Simulation summary

Within r²SCAN+rVV10, the reaction InCp → In* + C5H5* (InCp = (cyclopentadienyl)indium) at a full inhibitor layer of (dimethylamino)trimethylsilane (bound by SiMe3(NMe2) → SiC5H14N* + ½ H2; 2.0 per nm²), less one molecule per cell, on Mo (110), bare (1.54 nm² cell) is found to have a transition-state In···C separation, minimum of 5 reacting pairs of 2.90 angstrom, a longest of the 5 reacting In–C distances at the transition state of 4.39 angstrom, a r‡(In–Mo) for the reacting atoms of 4.19 angstrom and a r‡(C–Mo) for the reacting atoms of 2.43 angstrom. Within transition-state theory on rev-vdW-DF2//r²SCAN+rVV10, the reaction C4H12NSi* → CH3* + C3H9NSi* at a full inhibitor layer of (dimethylamino)trimethylsilane (bound by SiMe3(NMe2) → SiC4H12N* + CH3*; 1.1 per nm²) on bare WC(0001), W-terminated (0.88 nm² cell) (remark: r2SCAN+rVV10 missed its lab check on layers' densities and losses; the products may lie far above their lowest places; with estimated vibrations) is found to have a log10 of the backward rate constant (s⁻¹) at 250 °C of 3.6. MoCl5 adsorbed on a full inhibitor layer of 1,2-ethanedithiol (bound by ethanedithiol → C2H5S2* + ½ H2; 3.4 per nm²) on pristine (100) surface of TiN (1.78 nm² cell) was studied in r²SCAN+rVV10 (remark: it binds more strongly between the inhibitors; its electronic state is in doubt; the adsorbed precursor is ionized, so this holds only at about one per cell; the reference layer relaxed to a lower form), where its shortest Cl–H distance between the molecule and an inhibitor (Cl in the molecule, H in the inhibitor) equals 2.65 angstrom, its h(Mo) of the precursor above the uppermost heavy atom of the unperturbed layer equals 2.7 angstrom and its sum of the Bader net atomic charges over the adsorbed molecule equals -0.87 e. H2 adsorbed on amorphous WO3 with 4.1 OH per nm² (a model of tungsten's native oxide), carrying the product of O-H* + Mo(NMe2)4 → O-Mo(NMe2)3* + HNMe2 (1.46 nm² cell, gas at 10 Pa) was studied in transition-state theory on optB88-vdW//r²SCAN+rVV10 (remark: not checked against measurements; one patch of a glass that a learned potential made; the precursor's own reaction is doubtful), where its common logarithm of the fraction of sites occupied by the intact molecule at equilibrium at 250 °C, disregarding reactions equals -7.3. The reaction Mo(CO)6 → Mo(CO)5* + CO at a full inhibitor layer of (dimethylamino)dimethyl(octyl)silane (bound by SiMe2(nOct)(NMe2) + H* → SiC10H23* + C2H7N; 2.8 per nm²) on amorphous SiO$_{2}$ surface with an OH density of 4.1 nm⁻² (1.45 nm² cell, gas at 10 Pa) was studied in transition-state theory on rev-vdW-DF2//r²SCAN+rVV10 (remark: not checked against measurements; a higher saddle may lie on the way; an unconfirmed saddle; one patch of a glass that a learned potential made; the separated products may be too high; the slab has a lower form; with estimated vibrations), where its log10(r$_{net}$ / s⁻¹) per site at 150 °C, competing reactions neglected equals -31.8, its log10(r$_{net}$ / s⁻¹) per site at 250 °C, competing reactions neglected equals -25.8 and its log10(r$_{net}$ / s⁻¹) per site at 350 °C, competing reactions neglected equals -21.8. The reaction O-[C3H9Si]* + Ru(EtCp)2 → O-Ru(EtCp)* + [C3H9Si]EtCp (Ru(EtCp)2 = bis(ethylcyclopentadienyl)ruthenium) at a full inhibitor layer of (dimethylamino)trimethylsilane (bound by SiMe3(NMe2) + H* → SiC3H9* + C2H7N; 2.5 per nm²), less one molecule per cell, on amorphous Si2N2O with 1.7 NH2, 3.4 OH and 3.4 NH per nm² (1.18 nm² cell) was studied in optB88-vdW//r²SCAN+rVV10 (remark: not checked against measurements; its edge-sharing tetrahedra may be unusually reactive; one patch of a glass that a learned potential made; the slab has a lower form), where its final-state energy with products adsorbed, relative to reactants at infinite separation equals 2.64 eV and its overall reaction energy, separated reactants to separated products equals 3.29 eV. Within rev-vdW-DF2//r²SCAN+rVV10, the reaction Ge2H6 → GeH3* + GeH3* on bare Ge(100), with buckled dimers (p(2×2)) (1.28 nm² cell) (remark: r2SCAN+rVV10 missed its lab check on barriers; a lower path may exist; an approximate top, which may be no true saddle) is found to have an activation barrier relative to the adsorbed state of 0.56 eV and a saddle-point energy relative to the isolated reactants of 0.06 eV. The reaction C3H7O* + H2 → iPrOH + H* at a full inhibitor layer of isopropanol (bound by iPrOH → C3H7O* + ½ H2; 3.8 per nm²) on Ru (0001), bare (1.57 nm² cell, gas at 10 Pa) was studied in transition-state theory on r²SCAN+rVV10 (remark: this method missed its lab check on layers' densities and losses; a lower path may exist; the adsorbed molecule has a nearly broken bond), where its Arrhenius activation energy of the reaction from the adsorbed state at 250 °C equals 0.67 eV, its log10 of the prefactor of the reaction from the adsorbed state in s⁻¹ at 250 °C equals 12.7 and its log10(k/s⁻¹) from the adsorbed state at 250 °C equals 6.3. The reaction MoH2(C5H5)* + H2 → MoH3* + CpH on amorphous Al2O3 with 7.2 OH per nm², carrying the product of O-H* + MoCp2H2 → O-MoH2(C5H5)* + CpH (1.11 nm² cell, gas at 10 Pa) was studied in transition-state theory on ωB97M-V//r²SCAN+rVV10 (remark: not checked against measurements; a lower path may exist; a spin crossing wasn't calculated; one patch of a glass that a learned potential made; the slab has a lower form), where its Arrhenius activation energy of the reaction from the adsorbed state at 250 °C equals 1.74 eV, its log10(k/s⁻¹) from the adsorbed state at 250 °C equals -6.9, its log10 of the backward rate constant (s⁻¹) at 250 °C equals 4.5 and its log10 of the one-way (forward) rate per site in s⁻¹ at 250 °C, with no reverse reaction equals -14.1. Within transition-state theory on r²SCAN+rVV10, the reaction C4H9S* → C4H8 + SH* at a full inhibitor layer of butanethiol (bound by BuSH → C4H9S* + ½ H2; 5.6 per nm²) on Cu (110), bare (1.08 nm² cell) (remark: this method missed its lab check on layers' densities and losses; a surface atom is also pulled from its site; other bonds change too; with estimated vibrations) is found to have a log10 of the backward rate constant (s⁻¹) at 250 °C of 7.9, an E$_{a}$,des of the gaseous product at 250 °C (Arrhenius) of 0.55 eV, a log10(A$_{des}$ / s⁻¹) for the gaseous product at 250 °C of 17.1 and a decadic logarithm of the rate constant for release of the gaseous product from the surface in s⁻¹ at 250 °C of 11.8. Within transition-state theory on ωB97M-V//r²SCAN+rVV10, tetrakis(ethylmethylamido)hafnium adsorbed on OH- and H-passivated Si(100)-(2×1) with one of each on every dimer and the OH groups lined up on a single side of the row (1.18 nm² cell, gas at 10 Pa) (remark: not checked against measurements; crowded by its periodic images) is found to have a common logarithm of the fraction of sites occupied by the intact molecule at equilibrium at 250 °C, disregarding reactions of -6.0. MoCl5 adsorbed on a full inhibitor layer of 3-hexyne (bound by hexyne + H* → C6H11*; 2.8 per nm²) on wurtzite CoO(0001) with 5.7 bridging OH per nm² (a model of native cobalt oxide) (1.40 nm² cell) was studied in optB88-vdW//r²SCAN+rVV10 (remark: not checked against measurements; the adsorbed precursor is ionized, so this holds only at about one per cell; this method nearly closes the oxide's gap), where its molecular adsorption energy, E(surface + molecule) − E(surface) − E(molecule) equals -1.25 eV. The reaction Ru(acac)3 → C15H20O6Ru* + H* (by C-H scission; Ru(acac)3 = tris(acetylacetonato)ruthenium) on bare C54-TiSi$_{2}$(001) slab (1.57 nm² cell, gas at 10 Pa) was studied in transition-state theory on r²SCAN+rVV10 (remark: this method missed its lab check on sticking probabilities; crowded by its periodic images; other bonds change too; the adsorbed molecule has a nearly broken bond; the slab has a lower form), where its Arrhenius activation energy of the reaction from the adsorbed state at 250 °C equals 0.95 eV, its log10 of the prefactor of the reaction from the adsorbed state in s⁻¹ at 250 °C equals 12.9 and its log10(k/s⁻¹) from the adsorbed state at 250 °C equals 3.7. Tricarbonyl(trimethylenemethane)ruthenium adsorbed on a full inhibitor layer of (dimethylamino)trimethylsilane (bound by SiMe3(NMe2) + H* → SiC3H9* + C2H7N; 3.1 per nm²) on hydroxylated monoclinic HfO$_{2}$($\bar{1}$11) slab with a terminal OH density of 2.3 nm⁻² and a bridging OH density of 2.3 nm⁻² (1.31 nm² cell) was studied in r²SCAN+rVV10, where its shortest H···H distance between the molecule and an inhibitor equals 2.19 angstrom, its h(Ru) of the precursor above the uppermost heavy atom of the unperturbed layer equals 3.0 angstrom and its sum of the Bader net atomic charges over the adsorbed molecule equals -0.01 e. Within optB88-vdW//r²SCAN+rVV10, the reaction N-H* + Hf(MeCp)2Me(OMe) → N-Hf(MeCp)2Me* + MeOH (Hf(MeCp)2Me(OMe) = methoxo(methyl)bis(methylcyclopentadienyl)hafnium) on amorphous Si3N4 with 4.3 F and 4.3 NH per nm² (1.16 nm² cell) (remark: not checked against measurements; its edge-sharing tetrahedra may be unusually reactive; one patch of a glass that a learned potential made; the slab has a lower form) is found to have a final-state energy with products adsorbed, relative to reactants at infinite separation of -0.78 eV, an overall reaction energy, separated reactants to separated products of -0.13 eV and an energy of desorption of the volatile product of 0.65 eV. Within rev-vdW-DF2//r²SCAN+rVV10, tetrakis(dimethylamido)hafnium adsorbed on a full inhibitor layer of (dimethylamino)dimethyl(3,3,3-trifluoropropyl)silane (bound by SiMe2(C2H4CF3)(NMe2) → SiC6H13NF3* + CH3*; 1.3 per nm²) on W (110), bare (1.48 nm² cell) (remark: not checked against measurements; the inhibitors move aside, over an unknown barrier) is found to have a molecular adsorption energy, E(surface + molecule) − E(surface) − E(molecule) of -0.96 eV. The reaction Ru(EtCp)2 → Ru(EtCp)* + EtCp* (Ru(EtCp)2 = bis(ethylcyclopentadienyl)ruthenium) on pristine (100) surface of TiC (1.21 nm² cell) was studied in r²SCAN+rVV10 (remark: not checked against measurements), where its energy change from isolated reactants to adsorbed products, surface annealed equals -0.59 eV. The reaction Mo(NtBu)2(NMe2)* + H2 → MoH(NtBu)2* + HNMe2 (with further changes of bonds) on amorphous TiO2 with 4.1 OH per nm², carrying the product of O-H* + Mo(NtBu)2(NMe2)2 → O-Mo(NtBu)2(NMe2)* + HNMe2 (1.46 nm² cell, gas at 10 Pa) was studied in transition-state theory on optB88-vdW//r²SCAN+rVV10 (remark: not checked against measurements; one patch of a glass that a learned potential made; other bonds change too; the precursor's own reaction is doubtful), where its log10(r$_{net}$ / s⁻¹) per site at 150 °C, competing reactions neglected equals -3.2, its log10(r$_{net}$ / s⁻¹) per site at 250 °C, competing reactions neglected equals -2.2, its log10(r$_{net}$ / s⁻¹) per site at 350 °C, competing reactions neglected equals -1.6 and its log10(r$_{net}$ / s⁻¹) per site at 450 °C, competing reactions neglected equals -1.1. MoCl5 adsorbed on a full inhibitor layer of butanethiol (bound by BuSH → C4H9S* + ½ H2; 7.0 per nm²) on Rh (111), bare (0.99 nm² cell) was studied in transition-state theory on optB88-vdW//r²SCAN+rVV10 (remark: not checked against measurements; its electronic state is in doubt; r2SCAN+rVV10's magnetism here may be an artefact; the adsorbed precursor is ionized, so this holds only at about one per cell; with estimated vibrations), where its molecular desorption activation energy from the local Arrhenius slope at 400 °C equals 0.96 eV, its log10 of the first-order rate constant for molecular desorption in s⁻¹ at 250 °C equals 7.6, its log10 of the first-order rate constant for molecular desorption in s⁻¹ at 400 °C equals 9.7 and its log10 of the first-order rate constant for molecular desorption in s⁻¹ at 550 °C equals 11.0. Within r²SCAN+rVV10, the reaction Ru(acac)2(CO)2 → C12H13O6Ru* + H* (by C-H scission; Ru(acac)2(CO)2 = bis(acetylacetonato)dicarbonylruthenium) on Co (0001), bare (1.47 nm² cell) (remark: this method missed its lab check on barriers; a higher saddle may lie on the way; an unconfirmed saddle) is found to have a saddle-point energy relative to the isolated reactants of -2.02 eV. Within transition-state theory on r²SCAN+rVV10, the reaction MoCl5 → MoCl4* + Cl* at a full inhibitor layer of butanethiol (bound by BuSH → C4H9S* + ½ H2; 5.4 per nm²) on Pt (111), bare (1.67 nm² cell, gas at 10 Pa) (remark: not checked against measurements; an unconfirmed saddle; each molecule is taken to wait as the bound ion; includes a rearrangement of the surface; the adsorbed precursor is ionized, so this holds only at about one per cell; the inhibitors move aside, over an unknown barrier; with estimated vibrations) is found to have a log10 of the prefactor of the reaction from the adsorbed state in s⁻¹ at 400 °C of 11.9 and a log10(k/s⁻¹) from the adsorbed state at 400 °C of -3.3. MoF6 adsorbed on 2×1 reconstruction of the Si$_{0.5}$Ge$_{0.5}$ (100) surface terminated with one hydrogen per dimerized atom (1.22 nm² cell) was studied in r²SCAN+rVV10 (remark: not checked against measurements; an electron probably moves on adsorption; one random arrangement of the alloy), where its molecular adsorption energy, E(surface + molecule) − E(surface) − E(molecule) equals -0.61 eV.